Calculated properties

Q: What does r²SCAN give for CaRu₄Bi₁₂ (space group Im-3, no. 204)?
A: The shear modulus G is 29 GPa and the Young's modulus E is 78 GPa.